Calculated properties

1. Ba₂AgSb (110) (space group #225), 14.8 Å film: revPBE+D3(BJ) electron affinity 2.55 eV
2. titanium dioxide-II (100) (space group #60), 11.3 Å film: DFT (PBEsol) electron affinity 5.28 eV; vs observed: TiO2 (rutile, P42/mnm): electron affinity 3.9 eV (approximate)
3. ordered Mg₀.₂₅Zn₀.₇₅S₀.₅Se₀.₅ (11-20) (space group #156), 3.9 Å film: HSE06@PBE electron affinity 2.96 eV
4. ordered Hg₀.₅Zn₀.₅Se (11-20) (space group #156), 8.3 Å film: hybrid DFT (HSE06) electron affinity 4.14 eV
5. LiNH2O3 (space group P21/c), sheet, 1 layer: HSE06@PBE electron affinity 3.03 eV
6. Bi2O2Se (space group I4/mmm), (101) surface, 7.5 Å film: HSE06@PBE electron affinity 2.86 eV
7. Ba₂ZnMoO₆ (110) (space group #225), 11.6 Å film: DFT (r2SCAN) electron affinity 3.48 eV
8. ordered Hf₀.₅Zr₀.₅Se₂, neutral hafnium antisite on the zirconium site in a sheet, 24-atom cell: DFT (r2SCAN) electron affinity 5.01 eV
9. YScAlN₃ (11-20) (space group #156), 8.0 Å film: DFT (PBEsol) electron affinity 2.52 eV
10. zirconia, slab cut parallel to the (100) plane, about 8 Å thick: DFT (PBE) electron affinity 3.57 eV
11. SnSSe (space group #11), nanosheet, 2 layers: PBE+D3(BJ) electron affinity 5.22 eV
12. InGaAs2 (space group P3m1), (11-20) surface, 8.3 Å film: DFT (PBEsol) electron affinity 3.91 eV
13. antifluorite Li2Se (space group Fm-3m), (111) surface, 13.7 Å film: hybrid DFT (HSE06) electron affinity 1.15 eV
14. SnGe (space group F-43m), (110) surface, 8.8 Å film, hydrogen-capped: DFT (PBEsol) electron affinity 3.97 eV
15. orthorhombic silver indium sulfide (010), 16.3 Å film: DFT (PBEsol) electron affinity 4.87 eV
16. ordered SrCaSi₀.₅Ge₀.₅ (100) (space group #31), 9.8 Å film: PW91 electron affinity 2.63 eV